At the PBEsol on r2SCAN geometries level, Co impurity in cubic NiSi₂ in Fm-3m (chemical potentials bounded by the elemental phases or spontaneous vacancy formation, competing compounds not considered) (remark: the same calculation in r2SCAN missed its lab check; this route is in doubt) shows an activation energy for Ni-vacancy-mediated diffusion at equilibrium under Ni-rich conditions, referenced to the most stable site of 6.39 eV, a Ni-rich equilibrium activation enthalpy of diffusion via V_Si, with its most stable site as the zero of energy of 1.71 eV, a Si-rich equilibrium activation enthalpy of diffusion via V_Ni, with its most stable site as the zero of energy of 4.85 eV and an activation energy for Si-vacancy-mediated diffusion at equilibrium under Si-rich conditions, referenced to the most stable site of 4.24 eV.

At the r²SCAN level, dissolved Be in Ni3Si in Pm-3m (rich limits set by the pure elements or spontaneous vacancies, ignoring other compounds) (remark: this method missed its lab check; this route is in doubt) shows an activation energy for Ni-vacancy-mediated diffusion at equilibrium under Ni-rich conditions, referenced to the most stable site of 2.97 eV and a Si-rich equilibrium activation enthalpy of diffusion via V_Ni, with its most stable site as the zero of energy of 2.07 eV.

According to PBEsol on r2SCAN geometries, Mo impurity in orthorhombic Ni₂Si in Pnma (chemical potentials bounded by the elemental phases or spontaneous vacancy formation, competing compounds not considered) (remark: the same calculation in r2SCAN missed its lab check) has an activation energy for Ni-vacancy-mediated diffusion at equilibrium under Ni-rich conditions, referenced to the most stable site of 2.92 eV and a Si-rich equilibrium activation enthalpy of diffusion via V_Ni, with its most stable site as the zero of energy of 1.98 eV.